Computed values

DFT-PBEsol gives Ge substituting for Au in TiAu4 (C2/m) (1 in 24) a density of states within about 0.4 eV of the Fermi energy of 0.654 states/eV per atom. DFT-PBEsol gives the P$_\text{S}$ defect (next to 3 Al and 1 Zn) in ZnAl$_{5}$S$_{8}$ (No. 216) (1 in 32) a density of states within about 0.4 eV of the Fermi energy of 0.146 states/eV per atom. BLYP predicts that VIrRhCo (No. 10) has a density of states within about 0.4 eV of the Fermi energy of 0.945 states/eV per atom. DFT-r2SCAN predicts that Fe2Pd6CuAg (Cm) has a density of states within about 0.4 eV of the Fermi energy of 0.628 states/eV per atom, a DOS spin polarization near E$_{F}$ of -40.73 % and a maximum site-projected spin moment of 3.253 Bohr magnetons. DFT-r2SCAN predicts that Yb substituting for Ca (site 1 of 2) in Ca2InGaN2 (P4mm) (1 in 8) (remark: doubtful: a missing or small moment may come from starting with too little spin, or none) has a density of states within about 0.4 eV of the Fermi energy of 0.597 states/eV per atom. r²SCAN+rVV10 gives the S$_\text{i}^{0}$ defect in Cu$_{2}$Cr$_{3}$SbS$_{8}$ (No. 166) (28-atom cell) a density of states within about 0.4 eV of the Fermi energy of 0.110 states/eV per atom, a DOS spin polarization near E$_{F}$ of -3.43 %, a total magnetic moment per cell of 16 Bohr magnetons and a maximum site-projected spin moment of 2.821 Bohr magnetons. DFT-r2SCAN gives the Ag$_\text{Pd}$ defect (site 2 of 2) in Co$_{3}$Pd$_{4}$Ni (No. 187) (25% Ag) a density of states within about 0.4 eV of the Fermi energy of 0.902 states/eV per atom, a DOS spin polarization near E$_{F}$ of -67.29 %, a total magnetic moment per cell of 7.576 Bohr magnetons and a maximum site-projected spin moment of 2.157 Bohr magnetons. rMS-RPBEl predicts that Y7RuI12 (R-3) has a density of states within about 0.4 eV of the Fermi energy of 0.437 states/eV per atom, a DOS spin polarization near E$_{F}$ of -17.03 % and a maximum site-projected spin moment of 0.095 Bohr magnetons. TPSS gives the Ti$_\text{Sc}$ defect (6-fold site) in Sc$_{2}$Ir (No. 227) (1 in 16) a density of states within about 0.4 eV of the Fermi energy of 0.823 states/eV per atom. DFT-r2SCAN predicts that the V$_\text{Co}^{0}$ defect in Nb$_{2}$CoPt (No. 123) (32-atom cell) has a density of states within about 0.4 eV of the Fermi energy of 0.826 states/eV per atom, a DOS spin polarization near E$_{F}$ of -10.88 %, a total magnetic moment per cell of 6.896 Bohr magnetons and a maximum site-projected spin moment of 1.559 Bohr magnetons. rVV10 predicts that TiNbSi$_{4}$ (No. 12) has a density of states within about 0.4 eV of the Fermi energy of 0.422 states/eV per atom. r²SCAN+SOC predicts that the v$_\text{V}^{0}$ defect in VPd$_{2}$Zn (No. 123) (32-atom cell) has a density of states within about 0.4 eV of the Fermi energy of 0.680 states/eV per atom. rVV10 gives 1T-VS$_{2}$ (No. 164) a density of states within about 0.4 eV of the Fermi energy of 0.630 states/eV per atom, a DOS spin polarization near E$_{F}$ of 9.76 % and a maximum site-projected spin moment of 0.560 Bohr magnetons. DFT-PBEsol predicts that the V$_\text{Si}^{0}$ defect in NiSiP$_{2}$ (No. 115) (32-atom cell) has a density of states within about 0.4 eV of the Fermi energy of 0.424 states/eV per atom. r²SCAN+SOC gives the Sr$_\text{Pt}^{0}$ defect (site 1 of 3) in Sr$_{2}$Pt$_{4}$Zn$_{3}$In (No. 115) (30-atom cell) a density of states within about 0.4 eV of the Fermi energy of 0.396 states/eV per atom. DFT-r2SCAN predicts that Ti$_{2}$Nb$_{6}$GaB$_{7}$ (No. 8) (close pair) has a density of states within about 0.4 eV of the Fermi energy of 0.293 states/eV per atom and a pair interaction energy E$_{int}$ (negative values indicate attraction) of 0.215 eV. DFT-r2SCAN predicts that the Mo$_\text{Fe}$ defect (next to 4 Fe and 8 Ni) in Fe$_{5}$Pt$_{2}$PdNi$_{2}$ (No. 99) (20% Mo) has a density of states within about 0.4 eV of the Fermi energy of 0.695 states/eV per atom, a DOS spin polarization near E$_{F}$ of -42.68 %, a total magnetic moment per cell of 14.79 Bohr magnetons and a maximum site-projected spin moment of 3.202 Bohr magnetons. rVV10 predicts that ZrTe$_{3}$ (No. 11) has a density of states within about 0.4 eV of the Fermi energy of 0.337 states/eV per atom. DFT-HSE06 predicts that La substituting for Sc in Sc2PBi (R-3m) (1 in 14) has a density of states within about 0.4 eV of the Fermi energy of 0.245 states/eV per atom. DFT-r2SCAN predicts that the Co$_\text{Cr}$ defect in Mo$_{3}$Cr (No. 223) (1 in 8) has a density of states within about 0.4 eV of the Fermi energy of 0.738 states/eV per atom. DFT-PBEsol gives Zr2AgIn (I4/mmm) a density of states within about 0.4 eV of the Fermi energy of 0.920 states/eV per atom. DFT-PBEsol predicts that Ag$_{3}$GeTe$_{4}$ (No. 31) has a density of states within about 0.4 eV of the Fermi energy of 0.458 states/eV per atom. DFT-PBEsol predicts that the In$_\text{Ge}$ defect (site 2 of 2) in La$_{5}$Ge$_{2}$Sb (No. 69) (1 in 8) has a density of states within about 0.4 eV of the Fermi energy of 1.097 states/eV per atom. DFT-r2SCAN predicts that Zr$_{2}$O (No. 164) has a density of states within about 0.4 eV of the Fermi energy of 0.316 states/eV per atom. DFT-r2SCAN predicts that Ba$_{8}$IrO$_{2}$ (No. 2) has a density of states within about 0.4 eV of the Fermi energy of 0.842 states/eV per atom. rev-vdW-DF2 predicts that the Zr$_\text{Nb}$ defect in Nb$_{2}$Ge (No. 140) (1 in 16) has a density of states within about 0.4 eV of the Fermi energy of 0.719 states/eV per atom. DFT-r2SCAN gives Ta$_{5}$C$_{2}$N$_{3}$ (No. 187) a density of states within about 0.4 eV of the Fermi energy of 0.427 states/eV per atom. LAK gives a neutral Al vacancy (site 2 of 3) in Y2Pd3AgAl4 (P-4m2) (30-atom cell) a density of states within about 0.4 eV of the Fermi energy of 0.552 states/eV per atom. r²SCAN+SOC predicts that the Cd$_\text{Sb}$ defect in Sc$_{4}$BiSb$_{2}$ (No. 122) (1 in 8) has a density of states within about 0.4 eV of the Fermi energy of 0.940 states/eV per atom. DFT-r2SCAN gives the Mn$_\text{V}$ defect in VPd$_{2}$Cu (No. 69) (1 in 8) a density of states within about 0.4 eV of the Fermi energy of 0.655 states/eV per atom, a DOS spin polarization near E$_{F}$ of -5.57 %, a total magnetic moment per cell of 2.097 Bohr magnetons and a maximum site-projected spin moment of 4.194 Bohr magnetons. rev-vdW-DF2 gives NbMo$_{3}$S$_{4}$Se$_{4}$ (No. 25) a density of states within about 0.4 eV of the Fermi energy of 0.335 states/eV per atom. DFT-r2SCAN predicts that La$_{3}$Co$_{3}$Ni$_{3}$As$_{5}$P (No. 67) (close pair) has a density of states within about 0.4 eV of the Fermi energy of 0.555 states/eV per atom and a pair interaction energy E$_{int}$ (negative values indicate attraction) of -0.070 eV.